1. ScAl (Pm-3m, no. 221), dissolved Re, rich limits set by the pure elements or spontaneous vacancies, ignoring other compounds: PBEsol on r²SCAN geometries (remark: the same calculation in r2SCAN missed its lab check) equilibrium activation energy Q for diffusion via Al vacancies in the Sc-rich limit, measured from its lowest-energy site 3.50 eV, equilibrium E$_{a}$ for Al-vacancy-assisted diffusion from the ground-state site, Al-rich 4.44 eV
2. baddeleyite (ZrO$_{2}$), platinum dopant on a zirconium site (PtZr), net spin 1 μB at charge -1 and 0 μB at charge -2, in a metastable form at charge -1: DD-r²SCAN (remark: one charge is never the lowest (negative U); the host also self-traps holes; such barriers missed their lab check, and real ones can be far lower) hole capture barrier from Marcus theory (initial charge state -2) 0.61 eV
3. clean GaAs(111)B-(2×2) surface, neutral S atom on As's site, 1.66 nm² cell: r²SCAN+rVV10 (remark: includes a rearrangement of the surface; its electronic state is in doubt) mean S–host bond length with S two atomic layers below the topmost layer 2.44 Å
4. bare rutile TiO2(110), reaction H2O → OH* + H* (dissociative adsorption), 1.15 nm² cell: transition-state theory on ωB97M-V//r²SCAN+rVV10 (remark: r2SCAN+rVV10 missed its lab check on barriers; sensitive to the slab's thickness) log10 k (s⁻¹) for barrier crossing from the adsorbed state, 100 °C 10.0, log10 k (s⁻¹) for barrier crossing from the adsorbed state, 200 °C 10.5, log10 k (s⁻¹) for barrier crossing from the adsorbed state, 300 °C 10.9, log10 k (s⁻¹) for barrier crossing from the adsorbed state, 400 °C 11.1
5. monoclinic HfO$_{2}$, yttrium–tin complex (YHf–SnHf), charge 0, spin 1/2, about C1 symmetry, nucleus: Y with 7 O at 2.15 to 2.39 Å, part of the defect, 4.5 Å from the atom with the most spin: HSE06 site spin magnetisation (Voronoi-cell integration) 0.009 electrons, net s-electron spin within the atom's projector augmented-wave sphere 0.002 electrons, p-orbital spin population in the atom's PAW sphere 0.011 electrons, d-orbital spin population in the atom's PAW sphere 0.005 electrons, N$_{f}$↑ − N$_{f}$↓ in the atom's PAW sphere 0.002 electrons
6. zinc-blende GaAs, tellurium–gallium complex (TeAs–GaAs), charge 0, spin 1/2, about Cs symmetry, nucleus: Ga with 3 As at 2.45 to 2.47 Å and 1 Ga at 2.56 Å, 2.56 Å from the atom with the most spin: r²SCAN on HSE06 geometries (remark: the isotropic part lacks core polarization; in a test radical the isotropic part was over 25% off the all-electron value) Fermi contact term for ⁶⁹Ga 394 MHz, ⁶⁹Ga anisotropic hyperfine parameter b (A∥ = a + 2b) 66.9 MHz
7. wurtzite AlN, iron dopant on an aluminum site (FeAl), charge +1, 4 unpaired electrons: PBEsol (partly with r²SCAN force constants) + T-matrix (remark: not checked against measurements; the defect's scattering is probably a little low; a charged defect's resonance can depend on the cell's size; leaves out scattering by the defect's spin or reorientation; the force constants are rough; sensitive to a small gap between the defect's levels) ν$_{res}$, lowest resonant scattering frequency of phonons, sharp or broad, from phase shifts 5.5 THz
8. H2O adsorbed on Mo(321) precovered with 6.3 I per nm², 1.11 nm² cell: optB88-vdW//rev-vdW-DF2 (remark: the same calculation in rev-vdW-DF2 missed its lab check on clean surfaces) E$_{ad}$ (negative = bound) -0.64 eV, adsorption energy difference from the bare surface (positive if weaker) 0.21 eV
9. Ni(CH$_{2}$CHCH$_{2}$)$_{2}$* on Si-terminated NiSi$_{2}$(111) precovered by CH$_{3}$* at 5.2 nm⁻², 1.15 nm² cell: rev-vdW-DF2 total net Bader charge summed over the adsorbate atoms -1.30 e, adsorption-induced work function shift Δφ -0.38 eV, wavenumber of the stiffest harmonic adsorbate mode 3103 1/cm
10. H adatom on the Ir(111) surface with an initial N areal density of 3.7 nm⁻², 1.61 nm² cell: optB88-vdW//rev-vdW-DF2 (remark: the same calculation in rev-vdW-DF2 missed its lab check on clean surfaces) formation energy with H$_{2}$(g) as the reference state -0.44 eV
11. InAlP$_{2}$:Cd (P-4m2, [Cd] = 6.8×10²⁰ cm⁻³, 6.25% of Al sites), ordered alloy, periodic array of neutral dopants, at the undoped r2SCAN lattice, no spin-orbit coupling: LAK on r²SCAN geometries (remark: the same calculation in HSE06 missed its lab check) calculated change in E$_{g}$ on adding as many holes to the undoped host in jellium 0.024 eV, optical effective mass for the same hole doping modelled by a uniform neutralising background instead of dopants 0.705 m_0, unscreened Drude plasma frequency of the pure host with equivalent jellium-compensated hole doping 1.15 eV
12. α-Al2O3 (R-3c), Y on Al's site next to a vacancy of O, charge +1, spin 1/2, about C1 symmetry, nucleus: O with 4 Al at 1.91 to 1.98 Å, 4.24 Å from the atom with the most spin: r²SCAN on HSE06 geometries ¹⁷O NQCC 2.84 MHz, site spin magnetisation (Voronoi-cell integration) 0.033 electrons
13. an O vacancy holding one H in amorphous In-W oxide (In:W = 5:1), mean over sites: HSE06 (remark: a learned potential made the glass; not checked against measurements) reaction energy per H for filling the vacancy from H$_{2}$ gas (negative = favorable), charge state 0 when empty and +1 when filled, Fermi level at the CBM -0.32 eV
14. Si(100)-2×1 surface with one NH$_{2}$ and one H per dimer and all NH$_{2}$ groups aligned on one side of the row, reaction N-H* + SiH3(NiPr2) → N-SiH3* + HNiPr2 (first ligand exchange), 1.18 nm² cell: transition-state theory on r²SCAN+rVV10 (remark: this method missed its lab check on barriers) log10 k for the surface reaction of the adsorbed reactant (k in s⁻¹, 100 °C) 0.9, log10 k for the surface reaction of the adsorbed reactant (k in s⁻¹, 200 °C) 3.1, log10 k for the surface reaction of the adsorbed reactant (k in s⁻¹, 300 °C) 4.6, log10 k for the surface reaction of the adsorbed reactant (k in s⁻¹, 400 °C) 5.6
15. aqueous cleavage of the Ge-Ge bond of GeH3-GeH3 (a cluster model of germanium) by OH⁻ with N(CH3)4⁺, 3 further explicit waters, etchant at 1 mol/L, its parts already together, direct path with no adduct: PBE0-D3(BJ)/SMD//B3LYP-D4 (remark: this method missed its lab check) complexation free energy at 25 °C (reactant complex minus separated reactants) 21.5 kJ/mol, Gibbs energy of activation Δ‡G at 25 °C for step 1 (germanium–oxygen bond formation, germanium–germanium bond cleavage and hydrogen transfer) referenced to the separated reactants 89.2 kJ/mol, G$_{rel}$ of the intermediate after bond scission and attachment of a new group to the center (25 °C, reference: separated reactants) 74.3 kJ/mol, ΔG(separated reactants → product complex) at 25 °C 34.8 kJ/mol
16. Hf$_{2}$Si$_{2}$O$_{5}$N$_{2}$ glass, reaction Si-O + HCl → Si-Cl + H-O of one molecule with one Si-O bond, at one 1.6 Å bond picked for a low transition state and for a low product, with the attacked Si bonded to 3 O and 1 N, and the leaving O to 1 Si and 1 Hf at an angle of 137° to the bond: r²SCAN+rVV10 (remark: a learned potential made the glass; the attacked bond doesn't fully break) calculated cell bandgap at the Γ point after the reaction 3.23 eV
17. bare β-Mo2N(001), etch step *NH + HCl(g) → Cl (on 2 Mo) + *NH-H (HCl splitting its H-Cl bond; once the site has reacted with 1 HCl), 1.44 nm² cell: r²SCAN+rVV10 (remark: r2SCAN+rVV10's magnetism here may be an artefact; the saddle covers only a later part of the step; the surface is metastable, as it has a lower form) N-H separation at the saddle point (bond formed in the reaction) 1.34 Å, interatomic Cl-H distance in the activated complex (bond cleaved by the reaction) 5.81 Å, lower bound on the barrier's imaginary frequency along the reaction coordinate at the transition state 1056 1/cm
18. bare (110)-oriented tantalum surface, C atom (in CH3; bonded to 3 H, and to 3 Ta of the surface; one of 2 alike) of the adsorbed product of the step AlMe2* → AlMe* + Me* (earlier: AlMe3 monomer dissociates at its bond to Me), coverage 0.81 per nm²: r²SCAN on r²SCAN+rVV10 geometries (remark: the product may have lower forms) ground-state q$_{Bader}$(C) -0.69 e, q$_{Bader}$(C) with the core hole (hole charge included) -1.36 e, increase in the adsorbate's Bader electron population with the core hole (an overestimate of the charge transfer) 0.59, max–min spread in initial-state C 1s chemical shifts among like atoms 0.05 eV
19. pristine Ta-terminated θ-TaN (0001) surface, ordered monolayer of the phosphonic acid C4H11O3P (R-PO(OH)2 → RPO3H* + ½ H2, R = butyl), 3.36 molecules per nm², 1 per cell: optB88-vdW on rev-vdW-DF2 geometries (remark: not checked against measurements; noisy by about 0.05 eV) work function of the unfunctionalized surface 5.26 eV
20. PtAl2 (Fm-3m), antisite disorder, long-range order parameter 0.00, where 1 is ordered and 0 random, atoms at rest, averaged over directions: LDA + Kubo-Greenwood on PBEsol geometries (remark: not checked against measurements; the lattice partly rebuilt itself on relaxing; a cell changed shape, which a film might not allow) ρ$_{res}$ 144 μΩ-cm
21. gaseous GeBrI2, name: bromodiiodogermyl radical: binary-encounter-Bethe (BEB) theory on G0W0 levels//ωB97X-D3(BJ) (remark: not checked against measurements) Maxwellian electron-impact ionization rate coefficient at T$_{e}$ = 2 eV 9.8e-16 m³/s, Maxwellian electron-impact ionization rate coefficient at T$_{e}$ = 3 eV 7.1e-15 m³/s, Maxwellian electron-impact ionization rate coefficient at T$_{e}$ = 5 eV 4e-14 m³/s, Maxwellian electron-impact ionization rate coefficient at T$_{e}$ = 10 eV 1.7e-13 m³/s
22. WO$_{3}$ glass, reaction W-O + HCl → W-Cl + H-O of one molecule with one W-O bond, at one 1.7 Å bond picked for a low transition state, with the attacked W bonded to 5 O, and the leaving O to 1 W: transition-state theory on r²SCAN+rVV10 (remark: not checked against measurements; a learned potential made the glass; other bonds change too; its cells are open ones, with large voids; the search is unsure in glasses with a metal; rough, as the saddle's unstable mode wasn't resolved; the attacked bond doesn't fully break; no tunnelling or back reaction) log10(k/s⁻¹) at 400 °C, with the molecule already next to the bond 10.4, base-10 logarithm of the per-bond reaction rate in s⁻¹ under equilibrium with the gas phase (p = 1 bar, T = 400 °C) 6.6, log10(k/s⁻¹) at 900 °C, with the molecule already next to the bond 10.9, base-10 logarithm of the per-bond reaction rate in s⁻¹ under equilibrium with the gas phase (p = 1 bar, T = 900 °C) 6.1
23. non-crystalline In–Ga–Zn oxide with [In]:[Ga]:[Zn] = 1:3:2, Ga atom (bonded to 4 O; to 5 O without the defect; 2.42 Å from the defect) at an O vacancy (charge +2; the missing O was bonded to 1 In, 2 Ga and 1 Zn; nearest metals In at 2.1 Å, Zn at 2.3 Å, Ga at 2.4 Å, Ga at 2.4 Å and In at 2.8 Å): r²SCAN (remark: such values missed their lab check; a learned potential made the glass) nuclear quadrupole coupling constant C_Q of ⁷¹Ga -11.3 MHz, asymmetry parameter of the nuclear quadrupole interaction 0.60
24. Zn substituting for Ni at the (011) twin boundary in MnP-type NiSi, one solute atom per 0.66 nm²: GGA-PBEsol (remark: not checked against measurements) free-surface minus interface segregation energy per solute atom (Rice-Wang, negative = embrittling), with the solute at its as-cleaved surface site -0.51 eV
25. reactant complex of the gas-phase protolysis Si(CH3)2(N(CH3)2)(OH) + H2O → Si(CH3)(N(CH3)2)(OH)2 + CH4, singlet: PBE0-D3(BJ)//ωB97X-D3(BJ) (remark: not checked against measurements) enthalpy minus the summed enthalpies of the isolated reactants, all at 298 K -33.5 kJ/mol
26. MoSi$_{2}$ growth on Si-terminated h-MoSi$_{2}$(10-11) by thermal ALD with sequential MoI$_{4}$ and SiH$_{3}$N(CH$_{3}$)$_{2}$ pulses, doses: 10 Pa for 2 s then 100 Pa for 10 s, with 5 s purges: a mean-field microkinetic model on rev-vdW-DF2 (worse than guessing on published processes) (remark: this model missed its lab check; growth from the precursor alone may be false; saturation is unsure, as dense layers rebuild the surface; unlimited, CVD-like growth from an endless supply of gas, off the film's composition, with solid C favoured) net GPC (Mo, 300 °C) 110 atoms/nm², net GPC (Si, 300 °C) 62 atoms/nm², net GPC (Mo, 400 °C) 3500 atoms/nm², net GPC (Si, 400 °C) 70 atoms/nm²
27. substitutional W at the Ti site 0.8 Å below the Si/Ti-terminated TiSi(210) surface, axes b < c < a: rev-vdW-DF2 Δz of W from the topmost clean-surface atoms (positive outward) -0.95 Å, off-site relaxation distance of tungsten 0.11 Å, distance from the tungsten atom to its nearest silicon neighbor 2.45 Å, distance from the tungsten atom to its nearest titanium neighbor 3.08 Å, Bader charge on W 0.09 e, maximum displacement of the host atoms 0.09 Å
28. reaction SiH2I2* → SiH2I* + I* on Si-terminated PtSi(011) (axes b < a < c) precovered with 4.4 PF3 per nm², 1.58 nm² cell: rev-vdW-DF2 (remark: this method missed its lab check on clean surfaces' barriers; the layer rearranges into a lower form than its reference; an adsorbed state may be short-lived; the surface itself rearranges; the layer rearranges into a higher form than its reference, and a lower one may exist; the layer has a lower arrangement that the search missed; the search may have missed a lower arrangement of the layer) reverse barrier height, E$_{b}$,rev, from products at infinite separation on the surface 1.21 eV
29. cubic InP (F-43m, no. 216), oxygen–beryllium complex (OP–BeIn), charge +2, atom: P with 1 O at 1.61 Å and 3 In at 2.55 to 2.60 Å, 1.6 Å from the defect: r²SCAN P Bader charge q (ground state) 0.38 e, P Bader charge variation ΔQ with respect to the perfect lattice 1.20 e
30. a-In-Zn-O (cation ratio In:Zn = 1:2), O atom (bonded to 1 In and 2 Zn; 2.61 Å from the defect) at interstitial H (charge -1; as H on metal; nearest metals Zn at 1.6 Å, In at 2.2 Å, Zn at 2.4 Å, Zn at 3.1 Å and In at 3.3 Å): r²SCAN (remark: such values missed their lab check; a learned potential made the glass; usually not the lowest form at this charge) ¹⁷O quadrupolar coupling constant C_Q 3.87 MHz, asymmetry parameter of the nuclear quadrupole interaction 0.31
31. second transition state in the aqueous oxidation of the Ge-Si bond of Ge(SiH3)3-SiH3 (a cluster model of SiGe) by H2O2 with HF, 3 further explicit waters, etchant at 1 mol/L, its parts already together, multistep oxidation; at this point: Ge-O forms, Ge-Si breaks, O-O breaks and 2 H transfers: ωB97M-V/SMD//B3LYP-D4 Wiberg index of the scissile Ge–Si bond to the leaving group 0.71, intrinsic atomic orbital partial charge on the central germanium atom -0.31 e, IAO partial charge of the leaving silicon atom 0.68 e, WBI of the forming Ge–O bond 0.14
32. a-Ga-Zn-O (cation ratio Ga:Zn = 5:1), Ga atom (bonded to 5 O; to 4 O without the defect; 3.38 Å from the defect) at an O vacancy holding two H (charge 0; as two H on metals; the missing O was bonded to 3 Ga; nearest metals Ga at 1.7 Å, Ga at 1.9 Å, Ga at 2.1 Å, Zn at 2.9 Å and Ga at 3.0 Å): r²SCAN (remark: such values missed their lab check; a learned potential made the glass) nuclear quadrupole coupling constant C_Q of ⁷¹Ga 12.5 MHz, asymmetry parameter of the nuclear quadrupole interaction 0.73